Pt4Fe4Ga [I4/mmm] by DFT-PBEsol -> lowest zone-centre optic mode frequency (negative when imaginary) 95.20 cm^-1
Ti<sub>6</sub>CuRhPt<sub>4</sub> [Cmmm] by DFT-HSE06 -> density of states within about 0.4 eV of the Fermi energy 0.760 states/eV per atom
LaY<sub>2</sub>Co<sub>2</sub>B<sub>2</sub>P<sub>3</sub> [I4/mmm] by PET-OMat-S (machine-learned potential) -> enthalpy of formation -0.84 eV per atom
SnGeSi<sub>4</sub>N<sub>8</sub> [Pm] by MACE-MPA-0 (machine-learned potential) -> volume per atom 11.8 A^3/atom
NaFe<sub>2</sub>Sb<sub>2</sub> [I4/mmm], +0.8% strain applied along the [100] axis by DFT-PBEsol -> unit-cell parameter c 17.03 Å, density 6.122 g/cm^3, ⟨d<sub>NN</sub>⟩ 2.697 Å, shortest Fe–X distance (X in the first shell) 2.455 Å, distance from Fe to its farthest first-shell neighbor 2.603 Å, average Poisson strain -0.358 %
Rb2SbSeCl5 [I4mm] by TPSSh -> computed band gap E<sub>g</sub> 1.09 eV
C<sub>10</sub>H<sub>8</sub>ClN<sub>3</sub> [P-1] by r2SCAN+rVV10 (remark: doubtful: it includes the strain energy of another functional's geometry) -> enthalpy of formation -0.06 eV per atom
Ir<sub>3</sub>Se<sub>2</sub>Te<sub>4</sub> [C2/m], uniaxial ε_[100] = +1.5%, ε<sub>⊥</sub> = 0 by DFT-PBEsol -> density of states within about 0.2 eV of the Fermi energy 0.178 states/eV per atom, total energy per atom referenced to zero strain 3.508 meV/atom, longitudinal stress in uniaxial tension (+) or compression (−) 3.355 GPa
SrTiV<sub>2</sub>O<sub>8</sub> [P-3m1] by DFT-PBEsol -> volume per atom 14.5 A^3/atom
Nb<sub>3</sub>MoAs<sub>6</sub> [Cm], at a pressure of 6 GPa by DFT-r2SCAN -> distance from Nb to its farthest first-shell neighbor 2.678 Å, ΔV/V<sub>0</sub> -5.514 %
UPt<sub>2</sub>Si<sub>2</sub> [I4/mmm] by PBEsol+SOC -> computed band gap E<sub>g</sub> 0.00 eV [experiment: UPt2Si2 (CaBe2Ge2 type, P4/nmm): band gap = 0 eV (a metal, no gap)]
wurtzite InSb, +2.4% strain applied along the [0001] axis by SCAN -> total energy per atom referenced to zero strain 4.821 meV/atom, longitudinal stress in uniaxial tension (+) or compression (−) 2.021 GPa
Ga5P4Sb [R3m] by DFT-HSE06 -> computed band gap E<sub>g</sub> 0.63 eV
ZrNbSi<sub>2</sub>Bi<sub>2</sub> [P4mm], uniaxial ε_[001] = +2.4%, ε<sub>⊥</sub> = 0 by DFT-PBEsol (remark: doubtful) -> density of states within about 0.2 eV of the Fermi energy 0.299 states/eV per atom
Fe<sub>2</sub>TeSe<sub>6</sub> [P4<sub>2</sub>/mnm] by DFT-PBEsol -> net spin moment 0.40 μB/atom
MgLa<sub>2</sub>CoCu [P4/mmm], keeping the MgLa<sub>2</sub>CoAg lattice by SCAN -> density of states within about 0.2 eV of the Fermi energy 0.616 states/eV per atom, maximum local spin moment 0.000 μ_B
BaSnZrTiO<sub>6</sub> [P4mm], -2.25% (001) biaxial strain by r2SCANh -> computed band gap E<sub>g</sub> 1.99 eV
Cd4HgS4Te [Imm2] by DFT-r2SCAN -> Hill-averaged shear modulus G<sub>H</sub> 15.54 GPa, aggregate Young's modulus Y (VRH) 42.63 GPa, Poisson's ratio ν<sub>H</sub> in the Hill approximation 0.372, longitudinal sound velocity v<sub>l</sub> (polycrystalline) 3.720 km/s, transverse sound velocity v<sub>t</sub> of the polycrystalline aggregate 1.681 km/s
Sc4CoCu3 [P4/mmm] by DFT-r2SCAN -> volume per atom 16.6 A^3/atom
Ta<sub>2</sub>MoGe<sub>2</sub>Si<sub>4</sub> [C2] by mBEEF (remark: doubtful: it includes the strain energy of another functional's geometry) -> enthalpy of formation -0.27 eV per atom
Ti<sub>2</sub>WC<sub>2</sub> [P4/mbm] by rev-vdW-DF2 (remark: doubtful: it includes the strain energy of another functional's geometry) -> enthalpy of formation -0.43 eV per atom
Pt2S2SeTe [P1], Cm order with 46% unlike pairs by rev-vdW-DF2 -> unit-cell parameter a 3.771 Å, cell parameter along the b axis 6.188 Å, unit-cell parameter c 6.192 Å, density 9.083 g/cm^3, ⟨d<sub>NN</sub>⟩ 2.501 Å
SnSe [P-6m2] by DFT-PBEsol -> density of states within about 0.2 eV of the Fermi energy 0.323 states/eV per atom, average Fermi velocity 6.805 10⁵ m/s, Hill-averaged shear modulus G<sub>H</sub> 14.10 GPa, aggregate Young's modulus Y (VRH) 38.52 GPa, elastic stiffness constant C<sub>11</sub> 48.97 GPa, elastic stiffness constant C<sub>12</sub> 34.80 GPa [experiment: SnSe (Pnma): shear modulus = 9.7 GPa (ultrasonic pulse echo); SnSe (α, Pnma): Young's modulus = 39 GPa]
MnIrPt<sub>6</sub> [I4/mmm], biaxially strained by +2.4% in the (001) plane, cell otherwise fixed by HISS -> density of states within about 0.4 eV of the Fermi energy 0.499 states/eV per atom, spin polarisation of the electronic states near the Fermi level -3.27 %, maximum local spin moment 4.622 μ_B